r²SCAN run on Zr6GeSb2 (space group #189), (10-10) facet, 13.0 Å film finished: surface energy per unit area = 1.58 J m⁻²
LDA run on Na5LiBi2O8 (space group #65) finished: me* = 0.43 mₑ
HSE06 run on RhBi4 (space group C2/m), neutral N interstitial, 30-atom cell, Rh-rich (remark: doubtful: it includes the strain energy of another functional's geometry) finished: formation energy E_f = 2.42 eV
PET-OMAD-S (machine-learned potential) run on K4ICl3 (space group #221) finished: cell volume per atom = 34.2 Å³ per atom
HSE12 run on CsRbIrClBr5 (space group Imm2) finished: maximum atom-resolved spin moment = 0.770 μB
LDA run on V2MoMn (space group #225), Ti atom occupying a vanadium lattice site, 25% Ti finished: average DOS within approximately ±0.4 eV of the Fermi level = 0.770 states/eV per atom
PBEsol run on RuPtZnAl (space group #216) finished: cell volume per atom = 13.5 Å³ per atom
LDA run on InGa3Al2As6 (space group #5) finished: theoretical Eg = 0.58 eV
PBEsol+U run on K2UO4 (space group #139), Np atom occupying a U lattice site, 1 in 5 finished: theoretical HOMO-LUMO gap = 2.529 eV
r²SCAN run on Zr4PtSi (space group #124), (101) facet, 8.3 Å film finished: average DOS within approximately ±0.2 eV of the Fermi level = 0.936 states/eV per atom
AM05 run on Ba2CaTaO6 (space group #12), neutral vacant Ba site, 30-atom cell finished: average DOS within approximately ±0.4 eV of the Fermi level = 0.910 states/eV per atom
Stillinger-Weber (force field) run on Zn3CdSSe2Te (space group #6) finished: K0 = 72 GPa
r²SCAN run on LuCu2O4 (space group #88) finished: lattice parameter a = 5.577 Å, cell length c = 9.509 Å, mass density = 8.221 g cm⁻³, nearest-neighbor distance averaged over all atoms = 1.940 Å, mean Lu–neighbor distance (8 nearest neighbors) = 2.336 Å
PBEsol run on Sn3TeSe3 (space group #11) finished: lowest Γ-point phonon frequency excluding acoustic modes (imaginary reported as negative) = 27.80 cm^-1
PBEsol run on CaYIr4 (space group F-43m), neutral B interstitial, 24-atom cell finished: average DOS within approximately ±0.4 eV of the Fermi level = 0.708 states/eV per atom
PBEsol run on SrMgCu10 (space group #47), neutral vacant Cu site (site 2 of 5), 24-atom cell, from the pure elements finished: formation energy E_f = 1.17 eV
r²SCAN run on Ta3Mo (space group #225), (110) facet, 4.6 Å film finished: average DOS within approximately ±0.2 eV of the Fermi level = 1.339 states/eV per atom
r²SCAN run on Hf3ZrO8 (space group Pmm2), neutral O vacancy (site 3 of 6), 24-atom cell finished: largest host-atom relaxation distance = 0.095 Å
r2SCAN+SOC run on Ca2ZrPd9 (space group #123), neutral interstitial Pd, 24-atom cell finished: average DOS within approximately ±0.4 eV of the Fermi level = 0.570 states/eV per atom
PBEsol run on LaCoNi (space group #187), neutral interstitial Co, 24-atom cell finished: largest host-atom relaxation distance = 0.363 Å
MACE-MPA-0 (machine-learned potential) run on Sr2Pb2SiGe (space group #31) finished: E_form = -0.29 eV/atom
HSE06 run on MgNiIn (space group #62), (100) facet, 8.5 Å film finished: work function = 4.09 eV
rev-vdW-DF2 run on Hf2FeSi2 (space group #12) finished: average DOS within approximately ±0.4 eV of the Fermi level = 0.570 states/eV per atom
MACE-MPA-0 (machine-learned potential) run on FeSi-type PtAl, vanadium atom occupying a Pt lattice site, 1 in 16 finished: ΔE_sub = 1.97 eV